Pt3 Sc2 Sr1 (P4/mmm) / DFT-r2SCAN / theoretical bandgap 0.0 eV